Calculated properties

At the LAK on r²SCAN geometries level, a Ga atom (bonded to 5 O; 3.53 Å from the defect) at an O vacancy holding one H (charge +1; as H on metal; the missing O was bonded to 1 In and 2 Ga; nearest metals Ga at 1.7 Å, In at 2.2 Å, Ga at 2.5 Å, Zn at 3.0 Å and Ga at 3.5 Å) in amorphous InGaZnO4 of low density (5.53 g/cm³) (remark: such values missed their lab check; a learned potential made the glass) shows a ⁷¹Ga quadrupolar coupling constant C_Q of -24.8 MHz.